When the Nb-vacancy pair (Nb_Hf–V_O) in baddeleyite-type HfO2 (charge -2, spin 1/2, on the O site with 4 Hf at a mean 2.20 Å, about C1 symmetry, nucleus: O with 3 Hf at 2.03 to 2.15 Å, 3.5 Å from the atom with the most spin) is calculated with r2SCAN on HSE06 geometries, the ¹⁷O CQ is 0.74 MHz and the ∫(ρ↑ − ρ↓) dV over the atom's Voronoi cell is 0.031 electrons. When the Hf-Zr pair (Hf_Al–Zr_Al) in alpha-Al2O3 (charge +1, spin 1/2, about C3 symmetry, nucleus: O with 2 Al at 1.86 to 1.87 Å, 1 Hf at 2.13 Å and 1 Zr at 2.18 Å, 2.18 Å from the atom with the most spin, mean of 3 alike) is calculated with r2SCAN on HSE06 geometries, the ¹⁷O CQ is -2.83 MHz and the ∫(ρ↑ − ρ↓) dV over the atom's Voronoi cell is 0.052 electrons.